Calculated properties

Within PBEsol+U, V2WO8 (No. 1) (P1 chemical order, 75% hetero-pairs) (remark: doubtful: it includes the strain energy of another functional's geometry) is found to have an energy relative to the Cm order with 20% unlike pairs of 9.421 meV/atom.